* Mo8CrW in P-1, triclinic: r²SCAN V/N 15 Å³/atom
* CaScCu2Pb2 in P-3m1, trigonal: r²SCAN V/N 22 Å³/atom